Simulation summary

| crystal | space group | case | method | result |
|---|---|---|---|---|
| GeSi5 | I-4m2 | -2.25% biaxial strain in the (001) plane, other dimensions held | GFN1-xTB (tight binding) | energy relative to the unstrained cell 14.30 meV/atom; mean in-plane stress, positive in tension -4.834 GPa |
| Cs2LiSbI6 | #225 | +0.75% (001) biaxial strain | PBEsol | energy relative to the unstrained cell 0.436 meV/atom; mean in-plane stress, positive in tension 0.221 GPa |
| Au2CuSn3 | #194 | -2.25% (0001) biaxial strain | PET-MAD-S 1.6 (machine-learned potential) | energy relative to the unstrained cell 9.267 meV/atom; mean in-plane stress, positive in tension -2.940 GPa |
| nitratine (sodium nitrate) | #167 | +1.2% (0001) biaxial strain | PBEsol | energy relative to the unstrained cell 0.471 meV/atom; mean in-plane stress, positive in tension 0.744 GPa |
| ordered Cd0.2Zn0.8S | #160 | +2.25% uniaxial strain parallel to [0001] | Stillinger-Weber (force field) | energy relative to the unstrained cell 2.533 meV/atom; uniaxial stress, positive in tension 1.679 GPa |
| ordered In0.5Ga0.5Se0.5Te0.5 | #160 | +1.5% (0001) biaxial strain | PBE+D3(BJ) | energy relative to the unstrained cell 3.031 meV/atom; mean in-plane stress, positive in tension 1.113 GPa |
| RuNiGe4 | #166 | +2% uniaxial strain parallel to [11-20] | PET-MAD-S 1.6 (machine-learned potential) | energy relative to the unstrained cell 1.095 meV/atom; uniaxial stress, positive in tension 1.086 GPa |
| Na2HgO2 | #139 | shear strain of +3.6% between the [100] and [001] directions | rSCAN | energy relative to the unstrained cell 0.779 meV/atom; shear stress 0.449 GPa |
| SnSeN2S | #119 | [110] axis strained by +2%, remaining dimensions unchanged | PBEsol | energy relative to the unstrained cell 2.883 meV/atom; uniaxial stress, positive in tension 3.174 GPa |
| LiScS2 | P3m1 | +0.5% biaxial strain in the (0001) plane | PBE+D3(BJ) | energy relative to the unstrained cell 0.204 meV/atom; mean in-plane stress, positive in tension 0.407 GPa |
| TaTi3Si4 | Pmmm | +4.5% biaxial strain in the (001) plane, other dimensions held | PET-MAD-S 1.6 (machine-learned potential) | energy relative to the unstrained cell 49.67 meV/atom; mean in-plane stress, positive in tension 10.95 GPa |
| K3TaO8 | #121 | -0.75% (001) biaxial strain | r²SCAN+D3(BJ)-ATM | energy relative to the unstrained cell 0.640 meV/atom; mean in-plane stress, positive in tension -0.930 GPa |
| Nb3Mo3CoAg | #146 | -0.75% (0001) biaxial strain | MACE-MPA-0 (machine-learned potential) | energy relative to the unstrained cell 1.352 meV/atom; mean in-plane stress, positive in tension -1.780 GPa |
| TaNbRu6 | P4/mmm | -0.75% biaxial strain in the (100) plane | PET-OMat-S (machine-learned potential) | energy relative to the unstrained cell 1.684 meV/atom; mean in-plane stress, positive in tension -2.465 GPa |
| příbramite (copper antimony diselenide) | - | +2.4% (010) biaxial strain | PET-MAD-S 1.6 (machine-learned potential) | energy relative to the unstrained cell 5.391 meV/atom; mean in-plane stress, positive in tension 1.436 GPa |
| ordered Ge0.25Si0.75 | #42 | -2% (100) biaxial strain | PET-MAD-S 1.6 (machine-learned potential) | energy relative to the unstrained cell 8.594 meV/atom; mean in-plane stress, positive in tension -3.181 GPa |